First-principles data

* Ti3Ta3C4 (P3m1): r2SCAN D_calc 9.509 g/cm3, mean NN distance 2.127 angstrom, a-axis lattice constant 3.112 angstrom, lattice constant c 15.29 angstrom, average distance from the Ta site to the atoms in its nearest-neighbour shell 2.221 angstrom
* InSeBr (P3m1): SCAN (remark: doubtful: it includes the strain energy of another functional's geometry) energy difference ΔE with respect to the P63mc phase 1.84 meV/atom